Calculated properties

According to HSEsol, Pd₂Ni₂Zn₃ (R-3m) has an electronic DOS in a window of about ±0.2 eV centered on the Fermi energy of 0.323 states/eV per atom.
At the DFT (r2SCAN) level, SrInP (P4/nmm) shows a mean atomic volume of 29.1 Å³/atom.
According to DFT (r2SCAN), lead at a substitutional site (12-fold site) in β-W (1 of 32 replaced) has a substitution energy E_sub of 3.34 eV.
At the hybrid DFT (HSE06) level, MgCd₃Zn₂Te₃Se₃ (Cm) shows a density ρ of 5.195 g/cc, a mean nearest-neighbour distance of 2.595 Å, a cell length a of 16.25 Å, a lattice parameter b of 4.366 Å, a lattice parameter c of 10.40 Å and a lattice parameter β (conventional cell) of 105.6 deg.
At the DFT (PBEsol) level, Ru2Ni3Al5 (Cmmm) shows an electronic DOS in a window of about ±0.2 eV centered on the Fermi energy of 0.473 states/eV per atom.
According to SG4, a neutral vacant silver site in La₂NiAg (P2₁/m) (32-atom simulation cell, with respect to the elemental phases) (remark: doubtful: it includes the strain energy of another functional's geometry) has a formation energy E_f of 0.91 eV.
According to hybrid DFT (HSE06), scandium incorporated on the titanium sublattice (11-fold site) in Ti₂Si₃ (Fmmm) (1 of 12 replaced) (remark: doubtful: it includes the strain energy of another functional's geometry) has a substitution energy E_sub of -0.22 eV.
According to MACE-MPA-0 (machine-learned potential), cobalt incorporated on the nickel sublattice in SrNiCuZn (R3m) (1 of 8 replaced) has a substitution energy E_sub of 0.69 eV.
At the DFT (r2SCAN) level, a neutral cadmium self-interstitial in FrCdCl₃ (Pm-3m) (40-atom simulation cell, with respect to the elemental phases) (remark: doubtful) shows a formation energy E_f of 3.44 eV.
At the rev-vdW-DF2 level, SiGe₂Sb₃Te₉ (Cm) shows a mean atomic volume of 29.8 Å³/atom.
At the DFT (PBEsol) level, CoNiB₂ (Pm) shows an electronic DOS in a window of about ±0.4 eV centered on the Fermi energy of 0.475 states/eV per atom and a mixing energy relative to NiB and CoB in the Cmcm structure of 5.491 meV per atom.
At the hybrid DFT (HSE06) level, Ti₄Au₄Al₃Tl (P-43m) shows a density ρ of 9.150 g/cc, a mean nearest-neighbour distance of 2.619 Å, a cell length a of 6.123 Å, an average nearest-neighbor distance around Al (CN = 4) of 2.620 Å and an average nearest-neighbor distance around Tl (CN = 4) of 2.750 Å.